Sr3Rh4Pb13 (Pm-3n) by r2SCAN -> density of states at the Fermi level 0.46 per eV per atom
AgAlTe2 (Pmn21) by r2SCAN+rVV10 -> electron density-of-states effective mass 0.16 m₀, N_C (300 K) 1.6e+18 per cm³, gap to the next-higher conduction band 0.05 eV, m_h* 0.46 m₀, m*_DOS,h 0.70 m₀, effective valence band density of states (300 K) 1.5e+19 per cm³
Y3Cu2Au4 (C2/m) by r2SCAN -> Y 4d contribution to N(E_F) in states per eV per Y atom 0.90, Cu 3d contribution to N(E_F) in states per eV per Cu atom 0.077, Au 5d contribution to N(E_F) in states per eV per Au atom 0.060
V6WMn2 (C2/m) by r2SCAN -> elastic stiffness C46 3.6 GPa
Zr6Tl2H (Fm-3m) by r2SCAN -> unscreened free-carrier plasma energy ħω_p 3.19 eV, lowest plasmon frequency 15.07 eV, quasi-static Q_LSPR (−ε_1/ε_2) at 633 nm 0.10, solar absorptance of an opaque sample 40 %, visible transmittance T_vis at a film thickness of 10 nm 25 %, mean ε2 over 800–2500 nm (interband only, no Drude term) 48
Ca6Zn2N (Fm-3m) by r2SCAN -> V_zz at the Ca nucleus -3.74 ×10²¹ V/m², asymmetry parameter of the electric field gradient at Ca 0.00, Ca NQCC (absolute value) 3.69 MHz, Ca NQR frequency ν_NQR (highest line) 0.791 MHz, V_zz at the Zn nucleus 0.00 ×10²¹ V/m², V_zz at the N nucleus 0.00 ×10²¹ V/m²
Li2MnGeBr6 (R3) by r2SCAN+U+rVV10 -> valence-band hole effective mass within the ab plane 1.7 m₀, hole eff. mass (c direction) 3.1 m₀
Ca3Au7Si2 (P2/m) by r2SCAN -> unscreened free-carrier plasma energy ħω_p 4.35 eV, lowest principal unscreened plasma frequency 3.51 eV, lowest plasmon frequency 10.68 eV, quasi-static Q_LSPR (−ε_1/ε_2) at 633 nm 0.27, solar absorptance of an opaque sample 41 %, visible transmittance T_vis at a film thickness of 10 nm 29 %
C13H7F4N (Pc) by r2SCAN + spin-orbit coupling -> spin-splitting energy ΔE (VB) 0.00 meV, conduction-band spin splitting Δ_c 0.00 meV
Mo3Cr (Fm-3m) by r2SCAN -> saturation magnetization 0.064 T, spin polarization of the density of states at the Fermi level -7 %
Y2NiPt3Ge4 (P-4m2) by r2SCAN -> number of electrons in occupied 4s states per Ge atom 1.4, centre of gravity of the occupied Ge 4s states with respect to the Fermi energy -9.43 eV, number of electrons in occupied 4p states per Ge atom 2.9, centre of gravity of the occupied Ge 4p states with respect to the Fermi energy -4.04 eV
C11H16O5 (P-1) by r2SCAN+rVV10 shifted to the HSE06 gap -> E_onset (direct absorption, α = 1/μm) 6.83 eV, calculated absorption onset relative to the band gap 1.74 eV, E_onset (direct absorption, α = 10/μm) 7.56 eV, α at 589 nm (direct transitions only) 0.00 per μm, maximum theoretical PV efficiency for a 0.5-micrometer-thick absorber (direct absorption only) 0.0 %